{"formula": "two-step Ir-on-Ir(211) thermal ALD (first Ir(MeCp)(1,3-cyclohexadiene), then O3)", "case": "doses: 10 Pa for 2 s then 100 Pa for 10 s, with 5 s purges, chd: 1,3-cyclohexadiene", "xc": "a mean-field microkinetic model on RPBE//rev-vdW-DF2 (worse than guessing on published processes)", "remark": "this model missed its lab check; every site acts as a step edge in the model; the precursor already loosens a ligand as it lands; the model has no sink for the precursor's carbon, so any that stays limits growth; crowding rests on a rough rule; saturation is unsure, as dense layers rebuild the surface; etching; that may be false, as this functional puts deposition too far uphill; etching may be this functional's error", "net Ir atom uptake per ALD cycle at 200 °C [atoms/nm²]": -5.8e+06, "net Ir atom uptake per ALD cycle at 300 °C [atoms/nm²]": -5.3e+06, "net Ir atom uptake per ALD cycle at 400 °C [atoms/nm²]": -4.9e+06}